## trigonal Sr2CaO3 (P-3m1)
SevenNet-0 (machine-learned potential) results
volume per atom: 16 Å³/atom

## orthorhombic AlBNP (Pmm2), +2.4% uniaxial deformation along [001], cell otherwise fixed
HISS results
DOS within ~0.2 eV of EF: 0.145 states/eV per atom

## TaNiGe (P-62m)
hybrid DFT (HSE06) results
remark: doubtful: it includes the strain energy of another functional's geometry
formation energy from the elements: -0.4 eV per atom

## trigonal WMoRhAl9 (P312)
hybrid DFT (HSE06) results
remark: doubtful: it includes the strain energy of another functional's geometry
formation energy from the elements: -0.3 eV per atom

## monoclinic ZnSiPSb (Cc), +1.5% (001) biaxial strain
DFT (r2SCAN) results
volume per atom: 23 Å³/atom

## hexagonal Mn5Fe (P-62m)
hybrid DFT (HSE06) results
min. optical phonon freq. at Γ (imag. as negative): -772.8 cm^-1

## monoclinic RbKTl2Ag4Te4 (C2/m)
SevenNet-l3i5 (machine-learned potential) results
remark: without LO-TO splitting
highest Γ-point phonon frequency: 137 cm^-1

## rhombohedral Ti2Pt2SnSi (R3m)
DFT (r2SCAN) results
density: 9.551 g/cc
mean nearest-neighbour distance: 2.541 Å
unit cell dimension a: 4.254 Å
c: 21.06 Å
average nearest-neighbor distance at the 4-coordinate Sn site: 2.672 Å

## rhombohedral Pb3Sn2Se4Te (R3m), +2.25% [0001]/[1-100] shear strain
DFT (r2SCAN) results
min. optical phonon freq. at Γ (imag. as negative): 25.75 cm^-1

## tetragonal ZrPS (P4/nmm)
DFT (r2SCAN) results
DOS within ~0.2 eV of EF: 0.299 states/eV per atom
orientationally averaged unscreened plasma frequency: 5.009 eV
ωp (basal plane): 6.003 eV
unscreened plasma frequency along c: 1.789 eV
mean ρ0 × λ over crystal directions: 15.51 10⁻¹⁶ Ω m²
basal-plane ρλ: 11.07 10⁻¹⁶ Ω m²

## orthorhombic Au3Cu5 (Cmmm)
hybrid DFT (HSE06) results
remark: without LO-TO splitting
highest Γ-point phonon frequency: 195 cm^-1

## orthorhombic Mn2WSi (Ama2)
MACE-MPA-0 (machine-learned potential) results
G_VRH: 109.2 GPa
Young's modulus E in the Hill approximation: 277.9 GPa
maximum zone-centre vibrational frequency of the computational cell: 348.2 cm^-1
Mn3Si–W3Si mixing energy (Pm-3n endmembers as reference): 15.21 meV atom⁻¹
Hill-averaged Poisson ratio: 0.272
vL (polycrystal): 5.709 km/s

## monoclinic AlIn2GaTe2SeS (Cm)
OFR2 results
CBM effective mass: 0.37 mₑ

## Zn6In2N (Fm-3m)
SOGGA results
volume per atom: 15 Å³/atom

## tetragonal PrRhSi (P4/nmm)
DFT (PBEsol) results
volume per atom: 19 Å³/atom

## YSn3Sb4 (Pm-3m)
DFT (PBEsol) results
volume per atom: 29 Å³/atom

## orthorhombic Eu2Ag2Al (Immm)
hybrid DFT (HSE06) results
volume per atom: 27 Å³/atom

## rhombohedral BiSeCl (bismuth selenochloride) (R3m)
r2SCAN+D3(BJ) results
min. optical phonon freq. at Γ (imag. as negative): 96.08 cm^-1
lattice thermal conductivity (κxx + κyy + κzz)/3 at room temperature: 2.763 W m-1 K-1
phonon thermal conductivity κph in the plane normal to c at room temperature: 3.664 W m-1 K-1
c-axis phonon thermal conductivity κph at room temperature: 0.959 W m-1 K-1
Tr(κL)/3 at room temperature with zero isotopic mass variance: 2.778 W m-1 K-1

## cubic NiIr3 (Pm-3m)
DFT (r2SCAN) results
calculated Eg: 0.0 eV

## tetragonal Mg3Ti4Al (P4/mmm)
HISS results
calculated Eg: 0.0 eV

## tetragonal Y4Ti4Sn3Ge (I4mm)
HSE03 results
remark: doubtful
volume per atom: 23 Å³/atom

## B2Cl3I3 (P-6)
HSE06+D3 results
remark: without LO-TO splitting
highest Γ-point phonon frequency: 952 cm^-1

## Cd5ZnSSe5 (R3), -1% biaxial strain in the (0001) plane
DFT (r2SCAN) results
min. optical phonon freq. at Γ (imag. as negative): 35.92 cm^-1

## cubic Nb2TiMo (F-43m), using the Nb2WMo cell parameters
MS-PBEl results
DOS within ~0.2 eV of EF: 1.461 states/eV per atom
mean Fermi velocity ⟨vF⟩: 4.535 10⁵ m/s